DFT results

| Compound | Space group | Case | Theory | Remark | Result |
|---|---|---|---|---|---|
| alumina (Al2O3) | - | diffusion of interstitial Mg, θ-phase, +2 charge state | RPA+ on r²SCAN's orbitals | this method missed its lab check | migration barrier (along [0 1 0]) 0.54 eV |
| hafnium oxide (HfO2) | - | diffusion of interstitial W, monoclinic, +2 charge state | r2SCAN meta-GGA | The program warned of excitonic_instability at the lowest form or on the highest hop, so an electronic state may not be the lowest; At the highest saddle the closed shell isn't the lowest electronic state; If the spin changes on the way, to 2 unpaired electrons, the barrier in r2SCAN could be as low as 2.65 eV; If the spin changes on the way, to 2 unpaired electrons, the barrier in HSE06 could be as low as 2.78 eV; this method missed its lab check | migration barrier (along [1 0 1]) 3.13 eV |
| MgO | - | C migration by the interstitial mechanism, rock-salt, charge 0, unpaired electrons: 2 | RPA+ on r²SCAN's orbitals | this method missed its lab check | migration barrier (in all three dimensions) 2.95 eV |
| scandium oxide (Sc2O3) | Ia-3, #206 | diffusion of interstitial Sn, bixbyite, +4 charge state | r2SCAN meta-GGA | - | migration barrier (in all three dimensions) 2.57 eV |
| hexagonal zinc metatitanate | - | diffusion of interstitial Zn, ion charge: 2, path: the easiest | r²SCAN on a learned potential's paths | - | migration barrier 1.23 eV |
| gallium nitride (GaN) | - | vacancy-assisted diffusion of substitutional B on Ga sites, -3 charge state | HSE06 hybrid DFT | - | migration barrier (in all three dimensions) 2.13 eV; top of the highest hop in which the guest moves 2.13 eV |
| boron arsenide (BAs) | - | diffusion of interstitial Al, zinc-blende, +1 charge state | RPA+ on r²SCAN's orbitals | In r2SCAN a form with the displaced host atom further from the guest, or the host further rearranged, lies up to 0.7 eV below the lowest compact form; this method missed its lab check | migration barrier (in all three dimensions) 0.93 eV |
| germanium (Ge) | - | diffusion of interstitial Al, +1 charge state | r2SCAN meta-GGA | - | migration barrier (in all three dimensions) 1.08 eV |
| zinc selenide (ZnSe) | - | diffusion of interstitial Ti, +1 charge state, unpaired electrons: 3 | RPA+ on HSE06's orbitals | The search reached its limit of time before it had tried every likely hop, so a lower path is likelier than usual; If the spin changes on the way, to 1 unpaired electrons, the barrier in r2SCAN could be as low as 1.28 eV; In earlier runs, with structures that HSE06 relaxed itself, its barrier was 1.68 eV, so r2SCAN's may not suit this or the later methods; this method missed its lab check | migration barrier (in all three dimensions) 1.47 eV |
| strontium titanate (SrTiO3) | I4/mcm, #140 | diffusion of interstitial Ar, tetragonal, neutral | r2SCAN meta-GGA | - | migration barrier (within the (1 -1 0) plane) 0.87 eV; upper bound on the migration barrier (in all three dimensions) 1.36 eV |
| germanium dioxide (GeO2) | - | vacancy-mediated Ge self-diffusion, rutile, -4 charge state | RPA+ on HSE06's orbitals | not checked against measurements | migration barrier (one hop, over the second shortest distance, 3.43 Å) 3.07 eV |
| indium oxide (In2O3) | Ia-3, #206 | diffusion of interstitial Be, bixbyite, +2 charge state | r2SCAN meta-GGA | - | migration barrier (in all three dimensions) 1.65 eV |